Simulation summary

## Tm₃Fe₁₃C₂ (space group P6/mmm, #191)
PBE results
energy of formation: -0.11 eV per atom

## PbSn₂O₃ (space group P4/nmm, #129)
rev-vdW-DF2 results
energy of formation: -1.37 eV per atom

## VAlO₃ (space group R3c, #161), ferromagnetic order
PBE results
energy of formation: -2.56 eV per atom

## ScAl4BN6 (space group P3m1)
SevenNet-0 (machine-learned potential) results
energy of formation: -1.24 eV per atom

## CuInW2O8 (space group P2)
PBEsol results
energy of formation: -1.86 eV per atom

## SrTb₂Fe₆As₆ (space group Immm, #71)
PBE results
energy of formation: -0.58 eV per atom

## AuCd₃ (space group Pm-3m, #221)
PET-OMAD-S (machine-learned potential) results
energy of formation: -0.12 eV per atom

## NbMoS₄, isolated sheet
rSCAN results
energy of formation: -1.10 eV per atom